Computed values

Formula & Space group & System & Functional & Result \\
\hline
La2Cd2Ge & Cmcm, No. 63 & [100] axis strained by +1.5%, remaining dimensions unchanged & DFT (r2SCAN) & average nearest-neighbor distance 2.971 Å; d_min(Cd–first shell) 2.742 Å; maximum distance from Cd to its first-shell neighbors 2.779 Å \\
V2CrIr2CuGa2 & P-4m2, No. 115 & at the lattice parameters of Ti2CrIr2CuGa2 & DFT-PBEsol & average nearest-neighbor distance 2.564 Å; ⟨d⟩ from the V site to its 8 NNs 2.612 Å \\
B5PAs3Sb & R3m, No. 160 & +1% biaxial strain in (0001), no Poisson relaxation & DFT (r2SCAN) & average nearest-neighbor distance 2.062 Å; d_min(P–first shell) 1.956 Å; maximum distance from P to its first-shell neighbors 2.087 Å \\
NaLi2Rh3S6 & R-3 & +1.6% uniaxial strain along [0001], other dimensions held & hybrid DFT (HSE06) & average nearest-neighbor distance 2.465 Å; d_min(S–first shell) 2.371 Å; maximum distance from S to its first-shell neighbors 2.778 Å \\